| Crystal | Symmetry | Theory | Resistivity times mean free path along worst axis [×10⁻¹⁶ Ω m²] | Spin polarisation of current [%] |
|---|---|---|---|---|
| Ba7LaRh3 | R3m | r2SCAN+rVV10 | 37.6 | 8 |